First-principles data

Formula & Space group & System & Method & Calculated band gap [eV] \\
\hline
TeS2 & R-3m & +2.4% uniaxial strain along [11-20] & HSEsol & 0.5 \\
Ca3MgSr2Ba6 & Imm2 & [100] axis strained uniaxially by +1.5% & GAM & 0.0 \\
NbTaSrBa3S9 & P3m1 & - & WC & 0.5 \\
Ca2SrBaP2O & I4mm & [001] axis strained uniaxially by -1% & HSE06 & 1.5 \\
CdLa2Ba & P4mm & - & WC & 0.0 \\
AlSe & R-3m & - & rVV10 & 1.1 \\
α-P4S5 & - & - & rVV10 & 2.0 \\
NbTaSn2O7 & Cm & [001] axis strained uniaxially by +1% & HSE06 & 2.6 \\
La2O2Se & I4/mmm & under biaxial strain of +0.5% in the (001) plane & r²SCAN & 3.0 \\
Ga2Ag2SrBa & P-3m1 & - & LDA & 0.0 \\
AuRb2I & R-3m & - & HSE06 & 3.5 \\
Al2NiZn2Zr3Mg & Amm2 & - & WC & 0.0 \\